{"formula": "B2 OsAl", "case": "(001) top surface, current along [100], single crystal with fully diffuse surfaces", "xc": "r2SCAN + a Boltzmann size-effect model", "remark": "not checked against measurements; its bulk resistivity comes from a calculation that missed its lab check", "film resistivity ρ at t = 5 nm, T = 295 K [μΩ-cm]": 9.88, "film resistivity ρ at t = 10 nm, T = 295 K [μΩ-cm]": 8.19, "film resistivity ρ at t = 20 nm, T = 295 K [μΩ-cm]": 7.30}
{"formula": "Mg2Cu3Si", "sg": "P63/mmc", "case": "(0001) top surface, current along [11-20], single crystal with fully diffuse surfaces", "xc": "r2SCAN + a Boltzmann size-effect model", "remark": "not checked against measurements; its bulk resistivity comes from a calculation that missed its lab check", "film resistivity ρ at t = 5 nm, T = 295 K [μΩ-cm]": 22.0, "film resistivity ρ at t = 10 nm, T = 295 K [μΩ-cm]": 16.8, "film resistivity ρ at t = 20 nm, T = 295 K [μΩ-cm]": 13.7}
{"formula": "B2 PdAl", "sg": "Pm-3m", "case": "(111) top surface, current along [10-1], single crystal with fully diffuse surfaces", "xc": "r2SCAN + a Boltzmann size-effect model", "remark": "not checked against measurements; its bulk resistivity comes from a calculation that missed its lab check", "film resistivity ρ at t = 5 nm, T = 295 K [μΩ-cm]": 15.9, "film resistivity ρ at t = 10 nm, T = 295 K [μΩ-cm]": 11.7, "film resistivity ρ at t = 20 nm, T = 295 K [μΩ-cm]": 9.47}
{"formula": "D022 TaNi₃", "sg": "I4/mmm", "case": "(111) top surface, current in that plane and perpendicular to [1-10], single crystal with fully diffuse surfaces", "xc": "r2SCAN + a Boltzmann size-effect model", "remark": "not checked against measurements; its bulk resistivity comes from a calculation that missed its lab check", "film resistivity ρ at t = 5 nm, T = 295 K [μΩ-cm]": 25.7, "film resistivity ρ at t = 10 nm, T = 295 K [μΩ-cm]": 18.6, "film resistivity ρ at t = 20 nm, T = 295 K [μΩ-cm]": 14.7}
{"formula": "B2 NiAl", "sg": "Pm-3m", "case": "averaged over orientations, single crystal with fully diffuse surfaces", "xc": "RPBE + a Boltzmann size-effect model", "remark": "not checked against measurements; its bulk resistivity comes from a calculation that missed its lab check", "film resistivity ρ at t = 5 nm, T = 295 K [μΩ-cm]": 13.8, "film resistivity ρ at t = 10 nm, T = 295 K [μΩ-cm]": 10.2, "film resistivity ρ at t = 20 nm, T = 295 K [μΩ-cm]": 8.20, "film resistivity ρ at t = 50 nm, T = 295 K [μΩ-cm]": 6.86}
{"formula": "Cu4 Mg1 Y1", "sg": "F4̄3m", "case": "averaged over orientations, single crystal with fully diffuse surfaces", "xc": "PBEsol + a Boltzmann size-effect model", "remark": "not checked against measurements; its bulk resistivity comes from a calculation that missed its lab check", "film resistivity ρ at t = 5 nm, T = 295 K [μΩ-cm]": 25.8, "film resistivity ρ at t = 10 nm, T = 295 K [μΩ-cm]": 19.6, "film resistivity ρ at t = 20 nm, T = 295 K [μΩ-cm]": 16.3, "film resistivity ρ at t = 50 nm, T = 295 K [μΩ-cm]": 14.4}
{"formula": "Ag1 Pt5 Si1", "sg": "P4/mmm", "case": "(111) top surface, current in that plane and perpendicular to [1-10], single crystal with fully diffuse surfaces", "xc": "r2SCAN + a Boltzmann size-effect model", "remark": "not checked against measurements; its bulk resistivity comes from a calculation that missed its lab check", "film resistivity ρ at t = 5 nm, T = 295 K [μΩ-cm]": 22.9, "film resistivity ρ at t = 10 nm, T = 295 K [μΩ-cm]": 19.0, "film resistivity ρ at t = 20 nm, T = 295 K [μΩ-cm]": 16.8}
{"formula": "B2 MgRh", "case": "averaged over orientations, single crystal with fully diffuse surfaces", "xc": "r2SCAN + a Boltzmann size-effect model", "remark": "not checked against measurements; its bulk resistivity comes from a calculation that missed its lab check", "film resistivity ρ at t = 5 nm, T = 295 K [μΩ-cm]": 11.2, "film resistivity ρ at t = 10 nm, T = 295 K [μΩ-cm]": 7.91, "film resistivity ρ at t = 20 nm, T = 295 K [μΩ-cm]": 6.07, "film resistivity ρ at t = 50 nm, T = 295 K [μΩ-cm]": 4.91}
{"formula": "Mg2 Rh1", "sg": "I4/mmm", "case": "(100) top surface, current in that plane and perpendicular to [010], single crystal with fully diffuse surfaces", "xc": "r2SCAN + a Boltzmann size-effect model", "remark": "not checked against measurements; its bulk resistivity comes from a calculation that missed its lab check", "film resistivity ρ at t = 5 nm, T = 295 K [μΩ-cm]": 16.0, "film resistivity ρ at t = 10 nm, T = 295 K [μΩ-cm]": 10.3, "film resistivity ρ at t = 20 nm, T = 295 K [μΩ-cm]": 7.37}
{"formula": "rutile iridium oxide", "case": "(110) top surface, current in that plane and perpendicular to [001], single crystal with fully diffuse surfaces", "xc": "r2SCAN + a Boltzmann size-effect model", "remark": "not checked against measurements; its bulk resistivity comes from a calculation that missed its lab check", "film resistivity ρ at t = 5 nm, T = 295 K [μΩ-cm]": 13.3, "film resistivity ρ at t = 10 nm, T = 295 K [μΩ-cm]": 10.6, "film resistivity ρ at t = 20 nm, T = 295 K [μΩ-cm]": 8.94}
{"formula": "CrB-type tungsten monoboride", "case": "(011) top surface, current along [100], single crystal with fully diffuse surfaces", "xc": "r2SCAN + a Boltzmann size-effect model", "remark": "not checked against measurements; its bulk resistivity comes from a calculation that missed its lab check", "film resistivity ρ at t = 5 nm, T = 295 K [μΩ-cm]": 28.6, "film resistivity ρ at t = 10 nm, T = 295 K [μΩ-cm]": 22.6, "film resistivity ρ at t = 20 nm, T = 295 K [μΩ-cm]": 19.4}
{"formula": "epsilon-NiIn", "sg": "P6/mmm", "case": "(10-10) top surface, current in that plane and perpendicular to [0001], single crystal with fully diffuse surfaces", "xc": "r2SCAN + a Boltzmann size-effect model", "remark": "not checked against measurements; its bulk resistivity comes from a calculation that missed its lab check", "film resistivity ρ at t = 5 nm, T = 295 K [μΩ-cm]": 42.9, "film resistivity ρ at t = 10 nm, T = 295 K [μΩ-cm]": 33.6, "film resistivity ρ at t = 20 nm, T = 295 K [μΩ-cm]": 28.3}